Simulation summary

[r²SCAN] InGaZnO₄ in a low-density amorphous state at 5.24 g/cm³, O atom (neighbours Zn at 2.01 Å (which has 4 O), Zn at 2.01 Å (4 O), In at 2.15 Å (6 O), In at 2.24 Å (6 O); 2.38 Å from the defect) at an O vacancy (charge +2; the missing O was bonded to 2 In and 1 Zn; nearest metals In at 2.0 Å, In at 2.1 Å, Zn at 2.3 Å, Ga at 3.1 Å and Zn at 3.2 Å) (remark: not checked against measurements; a learned potential made the glass; includes a lasting rearrangement of the glass; without the cell's charged background, about 0.2 eV higher per unit of positive charge; with the core hole its sign may differ): O 1s binding energy shift in the initial-state approximation, relative to the O mean in the pristine film = 0.63 eV, initial-state contribution to the O 1s binding energy shift, referenced to the same atom with no defect present = 0.93 eV